DFT results

We ran PW91 on chlorine substituting for oxygen (ClO) (4-fold site) in Li₂GeO₃ in #36 (1/18 substitution) and found that its total spin magnetic moment of the cell is 0.996 μ_B and its max. atomic spin moment m_s is 0.328 μ_B. We ran PBE on a neutral yttrium-site vacancy (VY) (6-fold site) in Y₂SSe₂ in #187 (-1% biaxial strain in the (0001) plane of the ordered structure, 35-atom supercell) (remark: doubtful) and found that its total spin magnetic moment of the cell is 1.049 μ_B. We ran r2SCAN on a neutral La vacancy (next to 1 N and 3 O) in La3Al3N2O6 in Cm (28-atom cell) and found that its total spin magnetic moment of the cell is 3 μ_B and its max. atomic spin moment m_s is 1.056 μ_B. We ran r2SCAN on a neutral tin-site vacancy (VSn) in KSnP in #186 (calculated in a cell of 24 atoms) and found that its total spin magnetic moment of the cell is 1.996 μ_B and its max. atomic spin moment m_s is 0.260 μ_B. When a neutral cadmium-site vacancy (VCd) in CdInAlO₄ in #8 (-1.6% biaxial strain in the (112̄0) plane of the ordered structure, 28-atom supercell) is calculated with PBEsol, the total spin magnetic moment of the cell is 2 μ_B and the max. atomic spin moment m_s is 0.327 μ_B. When carbon substituting for nitrogen (CN) (site 2 of 4) in GeSi₂N₄ in #11 (1/16 substitution) is calculated with PBEsol, the total spin magnetic moment of the cell is 1 μ_B and the max. atomic spin moment m_s is 0.379 μ_B. We ran PBE on nitrogen substituting for oxygen (NO) in a sheet of YOI (1/8 substitution) (remark: doubtful) and found that its total spin magnetic moment of the cell is 0.232 μ_B and its max. atomic spin moment m_s is 0.058 μ_B. When a neutral N interstitial in TiMo2CrB4 in Amm2 (24-atom cell) is calculated with HSE06, the total spin magnetic moment of the cell is 6.807 μ_B and the max. atomic spin moment m_s is 2.214 μ_B. When As substituting for S in chalcopyrite AgGaS2 in I-42d (1 in 16) is calculated with r2SCAN+D4, the total spin magnetic moment of the cell is 1 μ_B and the max. atomic spin moment m_s is 0.228 μ_B. When the neutral nitrogen self-interstitial (Nᵢ) in Si₄N₄SeO in #8 (calculated in a cell of 30 atoms) is calculated with PBEsol, the total spin magnetic moment of the cell is 1 μ_B. We ran PBE on nitrogen substituting for oxygen (NO) (next to 1 Ge and 2 Sn) in SnGeO₄ in #65 (1/16 substitution) and found that its total spin magnetic moment of the cell is 1 μ_B and its max. atomic spin moment m_s is 0.551 μ_B. When cadmium substituting for indium (CdIn) in InAl₃AsSb₃ in #160 (1/4 substitution) is calculated with r2SCAN (remark: doubtful: the moment doesn't fit the electron count, so bands are partly filled on this k-mesh), the total spin magnetic moment of the cell is 0.559 μ_B and the max. atomic spin moment m_s is 0.069 μ_B. When carbon substituting for nitrogen (CN) (site 2 of 2) in β-Si₃N₄ (12.5% C doping) is calculated with r2SCAN, the total spin magnetic moment of the cell is 1 μ_B and the max. atomic spin moment m_s is 0.383 μ_B. When Sb substituting for Si in NaGaSi2O6 in C2/c (25% Sb) is calculated with mBJ, the total spin magnetic moment of the cell is 1 μ_B and the max. atomic spin moment m_s is 0.253 μ_B. When Ag substituting for Cd (3-fold site) in KCd4P3 in R-3m (under -3% of biaxial strain in the (0001) plane, 6.25% Ag) is calculated with PBEsol (remark: doubtful), the total spin magnetic moment of the cell is 0.420 μ_B and the max. atomic spin moment m_s is 0.036 μ_B. We ran PBEsol on Cd substituting for In in a sheet of InGaSSe (1 in 9) (remark: doubtful: the moment doesn't fit the electron count, so bands are partly filled on this k-mesh) and found that its total spin magnetic moment of the cell is 0.500 μ_B and its max. atomic spin moment m_s is 0.045 μ_B.